Formula; Space group; System; Theory; Cleavage energy [J/m²]
orthorhombic SiP2; Pnma; sheet, 2 layers; r2SCAN+rVV10; 0.34
monoclinic Pt3Zr2Se10; C2/m, no. 12; atomically thin sheet, 1L; r2SCAN+rVV10; 0.33
trigonal Ti2HfTe6; P-31m, no. 162; atomically thin sheet, 1L; rVV10; 0.46
RhTeCl; C2/m; sheet, 2 layers; MACE-MPA-0+D3(BJ) (machine-learned potential); 0.50
Hf2ZrSnS8; Pm; sheet, 2 layers; rev-vdW-DF2; 0.32
monoclinic Sn2Ge2S3Se5; Pm, no. 6; atomically thin sheet, 2-layer stack; rVV10; 0.39
monoclinic PbGe2Br6; C2/m, no. 12; atomically thin sheet, 2-layer stack; rVV10; 0.25
orthorhombic ordered ZrS0.5Se1.5; Pmn2_1, no. 31; atomically thin sheet, 2-layer stack; PET-MAD-S 1.6+D3(BJ) (machine-learned potential); 0.33
Sn4GeSSe9; Cm; sheet, 1 layer; rVV10; 0.39
rhombohedral Sn2HfS3Se3; R3, no. 146; atomically thin sheet, 1L; PET-MAD-S 1.6+D3(BJ) (machine-learned potential); 0.31
orthorhombic HBiSe2O6; Cmc2_1, no. 36; atomically thin sheet, 2-layer stack; rVV10; 0.22
monoclinic ZrICl; C2/m, no. 12; atomically thin sheet, 1L; rVV10; 0.34